Computed values

r2SCAN meta-GGA gives MnCo2Ga3(111) in P4/mmm a surface energy of 1.60 J/m2.

the study of doping limits (r²SCAN+rVV10, against HSE06's band edges) predicts that ScSI in Pmmn has a n-type doping limit below the conduction-band bottom of -0.27 eV and a p-type doping limit above the valence-band top of -0.04 eV.